At the r2SCAN meta-GGA level, a silicon-for-nitrogen substitution (site 2 of 6) in Al3 Ga1 In2 N6 [Pm, No. 6] (4.17% Si) shows a computed widest gap near the Fermi level of 0.574 eV and a computed gap between filled and empty levels of 0.574 eV. According to MEAM (force field), Co3 V1(0001) surface [P63/mmc, No. 194] (12.0 Å film) has a surface energy of 2.1 J/m². According to GGA-PBEsol, an antimony-for-phosphorus substitution (4-fold site) in Ba1 Mn4 P4 Y1 [P4/mmm, No. 123] (1 in 16) has a substitution energy of 1.8 eV. According to r2SCAN meta-GGA, Ge1 S3 Sc6 Se2(010) surface [C2/m, No. 12] (16.8 Å film) has a work function of 3.0 eV. According to r²SCAN+SOC, the (001) surface of IrInO4 [P21/c] (5.2 Å film) has an electron affinity of 5.9 eV. According to HSE06 hybrid DFT, a film, in (10-10) orientation, of Nb1 Ni2 Ti1 Zn2 (about 15 Å thick, with Pt for the outermost Ni) has a computed band gap of 0.0 eV. At the GGA-PBEsol level, hexagonal Laves phase MgIr2(10-10) surface (13.4 Å film) shows a work function of 4.3 eV. According to HSE06 hybrid DFT, Co1 Sc1 Si2 Zr1(010) surface [C2/m, No. 12] (7.7 Å film) has a computed band gap of 0.0 eV. According to MACE-MPA-0 (machine-learned potential), Sc2Nb2Fe2SiGe3 [Cm] has a bulk modulus of 132 GPa. According to PBEsol+D3, a silver-for-tin substitution in 4H-stannic sulfide [P63mc, No. 186] (1 in 8) (remark: doubtful: the moment doesn't fit the electron count, so bands are partly filled on this k-mesh) has a net spin moment of the cell of 0.600 μB and a largest spin moment on one atom of 0.102 μB. At the r²SCAN+SOC level, Au2 Ga1 Zr1(110) surface [Fm-3m, No. 225] (4.6 Å film) shows a surface energy of 1.1 J/m². According to DD-PBE0, a tellurium-for-iodine substitution in Cl2 I1 Na1 [R-3m, No. 166] (1 in 7) (remark: doubtful) has a computed widest gap near the Fermi level of 2.302 eV.